BeAlPTe (R3m), carriers: electrons
functional: PBEsol, with HSE06's band energies
valley factor (electrons): 3.6